Simulation summary

## gallium phosphide GaP, Sn-on-P substitution (SnP), charge 0, spin 1/2, about C1 symmetry, nucleus: P with 4 Ga at 2.34 to 2.37 Å, 3.91 Å from the atom with the most spin
DD-PBE0 on HSE06 geometries results
remark: the isotropic part lacks core polarization
A<sub>iso</sub>(³¹P): 37.5 MHz
b(³¹P) (A∥ = a + 2b): 22.3 MHz